First-principles data

Task: estimate the DFT-HSE06 result for Ga2 Ir2 Ni1 Si1 Ti3 (#38).
Answer: energy of mixing ΔE_mix (reference states: Ti3Ir2NiGa3 and Ti3Ir2NiSi3, both in space group P-62m) -18.93 meV/atom